Simulation summary

We ran B3LYP-D4/C-PCM with 12 explicit outer waters on aqueous [MoO2(C3H3O4)2(H2O)] (octahedral, singlet, ligand bound by 3 carboxyl O, protonated at carboxyl O ×2; ligand, in any protonation state: malonate) (remark: a species often fell apart among outer waters) and found that its mean bond length from Mo to the ligand's carboxyl O is 2.072 Å, its mean bond length from Mo to oxo is 1.696 Å, its mean bond length from Mo to water is 2.257 Å, its number of hydrogen bonds donated to the outer waters is 3 and its number of hydrogen bonds accepted from the outer waters is 5.